Calculated properties

SrAg2SnS4 (I222)
functional: DFT-r2SCAN
Hill-averaged shear modulus G_H: 15.35 GPa
polycrystalline Young's modulus (Hill): 41.00 GPa
VRH Poisson's ratio: 0.336
longitudinal wave speed c_L in a polycrystal: 3.616 km s⁻¹
shear sound speed (polycrystalline): 1.797 km s⁻¹
Debye temperature Θ_D from the average sound velocity: 208.1 K

Sn2SbSe4 (Fdd2)
functional: SevenNet-0 (machine-learned potential)
Hill-averaged shear modulus G_H: 9.43 GPa
polycrystalline Young's modulus (Hill): 25.52 GPa
VRH Poisson's ratio: 0.353
longitudinal wave speed c_L in a polycrystal: 2.778 km s⁻¹
shear sound speed (polycrystalline): 1.324 km s⁻¹
Debye temperature Θ_D from the average sound velocity: 143.1 K

NaMg2AlSe3S (Cm)
functional: MACE-MPA-0 (machine-learned potential)
Hill-averaged shear modulus G_H: 12.51 GPa
polycrystalline Young's modulus (Hill): 33.92 GPa
frequency of the highest optical mode at Γ in the computed cell: 389.6 cm-1
E_mix (ref. NaMg2AlS4 and NaMg2AlSe4, both I-42m): 5.649 meV atom⁻¹
VRH Poisson's ratio: 0.355
longitudinal wave speed c_L in a polycrystal: 4.367 km s⁻¹

Ca4Ag16Bi3Sb (P-43m)
functional: DFT-PBEsol
Hill-averaged shear modulus G_H: 27.60 GPa
polycrystalline Young's modulus (Hill): 74.30 GPa
frequency of the highest optical mode at Γ in the computed cell: 218.2 cm-1
E_mix (ref. CaAg4Bi and CaAg4Sb, both F-43m): -0.620 meV atom⁻¹
VRH Poisson's ratio: 0.346
longitudinal wave speed c_L in a polycrystal: 3.639 km s⁻¹

boron nitride (BN) (P-6m2)
functional: rev-vdW-DF2
Hill-averaged shear modulus G_H: 96.24 GPa
polycrystalline Young's modulus (Hill): 235.0 GPa
C11: 889.1 GPa
C12: 201.7 GPa
C13: -0.59 GPa
C33: 36.71 GPa
measured: BN (cubic (c-BN), F-43m): shear modulus 405 GPa; BN (hexagonal, P63/mmc): Young's modulus 33.78 GPa (ceramic, 298 K, hot-pressed, perpendicular to pressing)

ZrGeSeTe3 (Cmc21)
functional: PET-MAD-S 1.6+D3(BJ) (machine-learned potential)
Hill-averaged shear modulus G_H: 16.39 GPa
polycrystalline Young's modulus (Hill): 39.89 GPa
VRH Poisson's ratio: 0.217

Mg3TiCo3Rh (I212121)
functional: MACE-MPA-0 (machine-learned potential)
Hill-averaged shear modulus G_H: 50.75 GPa
polycrystalline Young's modulus (Hill): 132.8 GPa
frequency of the highest optical mode at Γ in the computed cell: 337.1 cm-1
E_mix (ref. Mg3TiRh4 and Mg3TiCo4, both P4/mmm): 1.695 meV atom⁻¹
VRH Poisson's ratio: 0.308
longitudinal wave speed c_L in a polycrystal: 5.561 km s⁻¹

Sc3TaNb2C6 (C2/m)
functional: PET-MAD-S 1.6 (machine-learned potential)
Hill-averaged shear modulus G_H: 160.7 GPa
polycrystalline Young's modulus (Hill): 385.0 GPa
VRH Poisson's ratio: 0.198
longitudinal wave speed c_L in a polycrystal: 7.978 km s⁻¹
shear sound speed (polycrystalline): 4.896 km s⁻¹
Debye temperature Θ_D from the average sound velocity: 705.8 K

BiSbSeTe2 (Cm)
functional: PET-OMat-S+D3(BJ) (machine-learned potential)
Hill-averaged shear modulus G_H: 17.65 GPa
polycrystalline Young's modulus (Hill): 45.20 GPa
VRH Poisson's ratio: 0.280

SrAu2In (P63/mmc)
functional: MACE-MPA-0 (machine-learned potential)
Hill-averaged shear modulus G_H: 18.60 GPa
polycrystalline Young's modulus (Hill): 49.01 GPa
C11: 83.38 GPa
C12: 49.26 GPa
C13: 33.67 GPa
C33: 42.03 GPa

Sc8Si4TeSe3 (R-3m)
functional: DFT-PBEsol
Hill-averaged shear modulus G_H: 42.09 GPa
polycrystalline Young's modulus (Hill): 107.4 GPa
C11: 125.9 GPa
C12: 49.44 GPa
C13: 60.21 GPa
C33: 129.2 GPa

NbV3As4Te4 (C2)
functional: PET-OMat-S (machine-learned potential)
Hill-averaged shear modulus G_H: 63.35 GPa
polycrystalline Young's modulus (Hill): 151.8 GPa
frequency of the highest optical mode at Γ in the computed cell: 280.0 cm-1
E_mix (ref. NbAsTe and VAsTe, both Immm): 7.329 meV atom⁻¹
VRH Poisson's ratio: 0.198
longitudinal wave speed c_L in a polycrystal: 4.757 km s⁻¹

silver potassium carbonate (KAgCO3) (Pcca)
functional: DFT-PBEsol
Hill-averaged shear modulus G_H: 18.04 GPa
polycrystalline Young's modulus (Hill): 46.61 GPa
VRH Poisson's ratio: 0.292

Ta4VPd (Amm2)
functional: MACE-MPA-0 (machine-learned potential)
Hill-averaged shear modulus G_H: 56.02 GPa
polycrystalline Young's modulus (Hill): 153.4 GPa
frequency of the highest optical mode at Γ in the computed cell: 192.9 cm-1
E_mix (ref. V5Pd and Ta5Pd, both Cmmm): 12.17 meV atom⁻¹
VRH Poisson's ratio: 0.369
longitudinal wave speed c_L in a polycrystal: 4.332 km s⁻¹

CoAl6Ge2 (P-62m)
functional: PET-OMat-S (machine-learned potential)
Hill-averaged shear modulus G_H: 17.92 GPa
polycrystalline Young's modulus (Hill): 49.88 GPa
C11: 110.1 GPa
C12: 92.18 GPa
C13: 45.12 GPa
C33: 114.4 GPa

Fe3CoPtNi3 (Fmmm)
functional: EAM (force field)
Hill-averaged shear modulus G_H: 50.69 GPa
polycrystalline Young's modulus (Hill): 138.1 GPa
VRH Poisson's ratio: 0.363

In6AlP2As5 (R3m)
functional: MACE-MPA-0 (machine-learned potential)
Hill-averaged shear modulus G_H: 23.40 GPa
polycrystalline Young's modulus (Hill): 61.96 GPa
C11: 97.49 GPa
C12: 43.21 GPa
C13: 35.57 GPa
C33: 105.0 GPa

SrPdAgSi2 (I-4m2)
functional: PET-OMat-S (machine-learned potential)
Hill-averaged shear modulus G_H: 41.95 GPa
polycrystalline Young's modulus (Hill): 107.7 GPa
C11: 138.5 GPa
C12: 38.99 GPa
C13: 62.60 GPa
C33: 147.8 GPa

ZnCdHg4Se2Te4 (C2)
functional: PET-OMAD-S (machine-learned potential)
remark: doubtful: it relaxed to a cell whose proportions differ from the given one's by over 8%
Hill-averaged shear modulus G_H: 13.76 GPa
polycrystalline Young's modulus (Hill): 35.62 GPa
frequency of the highest optical mode at Γ in the computed cell: 204.0 cm-1
E_mix (ref. CdHg2SeTe2 and ZnHg2SeTe2, both C2): 1.107 meV atom⁻¹
VRH Poisson's ratio: 0.295
longitudinal wave speed c_L in a polycrystal: 2.406 km s⁻¹

MgAg2SiTe3S (Cm)
functional: DFT-PBEsol
Hill-averaged shear modulus G_H: 14.50 GPa
polycrystalline Young's modulus (Hill): 39.62 GPa
frequency of the highest optical mode at Γ in the computed cell: 437.9 cm-1
E_mix (ref. MgAg2SiTe4 and MgAg2SiS4, both I-42m): 18.41 meV atom⁻¹
VRH Poisson's ratio: 0.366
longitudinal wave speed c_L in a polycrystal: 3.661 km s⁻¹

Co3AgCu3 (P63mc)
functional: MACE-MPA-0 (machine-learned potential)
Hill-averaged shear modulus G_H: 54.22 GPa
polycrystalline Young's modulus (Hill): 143.8 GPa
C11: 235.7 GPa
C12: 131.1 GPa
C13: 70.04 GPa
C33: 235.9 GPa

U2MoWB8 (Amm2)
functional: PET-OMat-S (machine-learned potential)
Hill-averaged shear modulus G_H: 190.5 GPa
polycrystalline Young's modulus (Hill): 453.6 GPa
frequency of the highest optical mode at Γ in the computed cell: 896.9 cm-1
E_mix (ref. UMoB4 and UWB4, both Cmmm): 0.263 meV atom⁻¹
VRH Poisson's ratio: 0.191
longitudinal wave speed c_L in a polycrystal: 6.681 km s⁻¹

Si6Ge5C (P31m)
functional: PET-MAD-S 1.6 (machine-learned potential)
Hill-averaged shear modulus G_H: 62.29 GPa
polycrystalline Young's modulus (Hill): 152.9 GPa
E_mix (ref. SiC and SiGe, both P63mc): 126.8 meV atom⁻¹
VRH Poisson's ratio: 0.227
empirical-model Hv: 9.406 GPa
longitudinal wave speed c_L in a polycrystal: 6.673 km s⁻¹

HfZr3S6Se2 (Cm)
functional: MACE-MPA-0+D3(BJ) (machine-learned potential)
Hill-averaged shear modulus G_H: 24.74 GPa
polycrystalline Young's modulus (Hill): 61.50 GPa
VRH Poisson's ratio: 0.243